## F-terminated m-HfO2(-111) (18.3 F nm⁻²), W atom (bonded to 6 F) of intact adsorbed WF6, θ = 0.76 nm⁻²
HSE06 ΔSCF on r2SCAN+rVV10 geometries results
remark: not checked against measurements; the surface is metastable, as it has a lower form; a bond of the surface opens; less sure, as electrons probably drifted into a level that the hole pulls down; less sure for a transition metal in a compound
W 4f7/2 chemical shift referenced to the tungsten atom bonded to 6 F in the free WF6 molecule: -0.08 eV

## pristine NiAl(110), W atom (bonded to O and 4 Cl, and to Ni of the surface) of intact adsorbed WOCl4, θ = 1.08 nm⁻²
r2SCAN ΔSCF on r2SCAN+rVV10 geometries results
remark: not checked against measurements; partly dissociated, with a bond stretched by over 18%; less sure for a transition metal in a compound
ΔBE(W 4f7/2) vs. W bonded to O and 4 Cl in WOCl4(g) (adsorbate-free surface work function added): -5.19 eV
initial-state part of the W 4f7/2 shift (relative to W bonded to O and 4 Cl in gaseous WOCl4, after adding the adsorbate-free surface's work function): -1.74 eV
final-state (screening) part of the W 4f7/2 shift (relative to W bonded to O and 4 Cl in gaseous WOCl4, after adding the adsorbate-free surface's work function): -3.45 eV

## α-Al2O3 (0001) (hydroxylated, bridging OH: 15.3 nm⁻²), W atom (in Cl3HOW; bonded to O and 3 Cl, and to 3 O of the surface) of the adsorbed product of the step O-WCl4* + H2O → O-WCl3(OH)* + HCl (earlier: WCl5 binds at O-H and loses Cl as HCl), θ = 0.73 nm⁻²
PBEsol ΔSCF on r2SCAN+rVV10 geometries results
remark: not checked against measurements; the product may have lower forms; about the mean of a spin-split line; less sure for a transition metal in a compound
W 4f7/2 chemical shift referenced to the tungsten atom bonded to 6 F in the free WF6 molecule: -6.81 eV